Calculated properties

Crystal & Space group & Theory & Remark & ΔHf [eV atom⁻¹] \\
\hline
silver indium antimonide (AgIn₃Sb₃) & I4mm, No. 107 & vdW-DF-cx & doubtful: it includes the strain energy of another functional's geometry & 0.1 \\
Ti3Ru2In3 & P-62m & GGA-PBEsol & - & -0.3 \\